Simulation summary

- HfZr2Ti2N5 in R3m, -1.5% isotropic strain within the (0001) plane: LAK electronic density of states near the Fermi level (within about 0.2 eV) 0.342 states/eV per atom
- CoNi2Al in R-3m, keeping the CoCu2Al lattice: DFT (LDA) electronic density of states near the Fermi level (within about 0.2 eV) 1.045 states/eV per atom, average v_F 2.762 10⁵ m/s, near-E_F spin polarization -48.06 %, largest single-site spin moment (m_max) 1.674 μ_B
- Pb4C3Ge in P3m1: DFT (LDA) electronic density of states near the Fermi level (within about 0.2 eV) 0.316 states/eV per atom
- SnCdSeTe in R3m, keeping the SnGeSeTe lattice: DFT (LDA) electronic density of states near the Fermi level (within about 0.2 eV) 0.154 states/eV per atom, average v_F 4.889 10⁵ m/s
- MnCoPd in P3m1: DFT-PBEsol electronic density of states near the Fermi level (within about 0.2 eV) 1.475 states/eV per atom, average v_F 2.200 10⁵ m/s, near-E_F spin polarization -20.29 %, largest single-site spin moment (m_max) 3.228 μ_B
- CdGe2SnO5 in P3m1: r²SCAN+rVV10 electronic density of states near the Fermi level (within about 0.2 eV) 0.077 states/eV per atom
- Cu6AlBi in Pmm2: DFT (r2SCAN) electronic density of states near the Fermi level (within about 0.2 eV) 0.272 states/eV per atom
- AuGaSeTe in R3m, -0.5% isotropic strain within the (0001) plane: AM05 electronic density of states near the Fermi level (within about 0.2 eV) 0.181 states/eV per atom, average v_F 3.514 10⁵ m/s, total energy per atom referenced to zero strain 0.546 meV per atom, mean biaxial stress (tension positive) -0.616 GPa
- NbSnS3Se in P3m1: DFT (LDA) electronic density of states near the Fermi level (within about 0.2 eV) 0.498 states/eV per atom
- MnS2 in Pnnm, -1.5% uniaxial strain along [100]: DFT-PBE electronic density of states near the Fermi level (within about 0.2 eV) 0.244 states/eV per atom, largest single-site spin moment (m_max) 1.299 μ_B; vs experiment: unstrained MnS2 (Pa-3): ordered moment = 5 μB (for Mn, 4.2 K)
- Ta in Fm-3m: DFT (r2SCAN) electronic density of states near the Fermi level (within about 0.2 eV) 1.107 states/eV per atom, average v_F 5.850 10⁵ m/s
- GeTiSSe3 in P3m1, at 3 GPa: DFT-PBE electronic density of states near the Fermi level (within about 0.2 eV) 0.263 states/eV per atom
- ordered Ta0.5Nb0.5S2 in P-6m2, +0.8% isotropic strain within the (0001) plane: rev-vdW-DF2 electronic density of states near the Fermi level (within about 0.2 eV) 0.839 states/eV per atom, total energy per atom referenced to zero strain 2.186 meV per atom, mean biaxial stress (tension positive) 2.095 GPa
- HfTiN2 in P-6m2: PBEsol+SOC electronic density of states near the Fermi level (within about 0.2 eV) 0.281 states/eV per atom
- GeSiCSn in Cm, +1.5% isotropic strain within the (001) plane: DFT (r2SCAN) electronic density of states near the Fermi level (within about 0.2 eV) 0.256 states/eV per atom, total energy per atom referenced to zero strain 3.268 meV per atom, mean biaxial stress (tension positive) 2.035 GPa
- VW2S3Se3, nanosheet, keeping the NbW2S3Se3 lattice: DFT (r2SCAN) electronic density of states near the Fermi level (within about 0.2 eV) 0.355 states/eV per atom